Calculations on Na₆CSe (P6̄m2) with PBEsol yield a density ρ of 2.117 g cm⁻³, a mean nearest-neighbor separation of 2.661 Å, an a of 4.868 Å, a c of 8.749 Å and a mean distance between the selenium site and the 11 closest atoms of 3.161 Å.

With PBE, we obtain for Al₃Ir₂Ti (P3̄m1) a density ρ of 9.351 g cm⁻³, a mean nearest-neighbor separation of 2.654 Å, an a of 2.875 Å, a c of 12.73 Å and a mean distance between the iridium site and the 12 closest atoms of 2.745 Å.

With PBEsol, we obtain for NbMo3 (Cmmm) a density ρ of 9.995 g cm⁻³, a mean nearest-neighbor separation of 2.702 Å, an a of 3.160 Å, a cell parameter along the b axis of 4.480 Å, a c of 8.938 Å and a d_avg (Mo site to first-shell neighbours) of 2.875 Å.

With PBE+D3(BJ), we obtain for ordered In₀.₅Ga₀.₅Te (P6₃mc) a density ρ of 5.644 g cm⁻³, a mean nearest-neighbor separation of 2.689 Å, an a of 4.177 Å, a c of 17.13 Å and a mean distance between the tellurium site and the 3 closest atoms of 2.768 Å.

Calculations on RuZrSr₂O₆ (P4/mmm) with PBE yield a density ρ of 5.755 g cm⁻³, a mean nearest-neighbor separation of 2.176 Å, an a of 5.733 Å and a c of 4.069 Å.

Calculations on Ba2LaRu3O9 (P-3m1) with LDA yield a density ρ of 7.840 g cm⁻³, a mean nearest-neighbor separation of 2.116 Å, an a of 5.579 Å, a c of 6.763 Å and a mean distance between the ruthenium site and the 6 closest atoms of 1.970 Å.

With PBEsol, we obtain for ordered Sn₀.₅Si₀.₅O₂ (P2₁) a density ρ of 3.971 g cm⁻³, a mean nearest-neighbor separation of 1.745 Å, an a of 5.330 Å, a cell parameter along the b axis of 4.237 Å, a c of 7.807 Å and a β (conventional cell) of 90.08 degrees.

With PBE+D3(BJ), we obtain for PtSSe (Cm) (Cm ordering) a density ρ of 9.077 g cm⁻³, a mean nearest-neighbor separation of 2.437 Å, an a of 9.589 Å, a cell parameter along the b axis of 7.343 Å, a c of 7.960 Å and a β (conventional cell) of 126.9 degrees.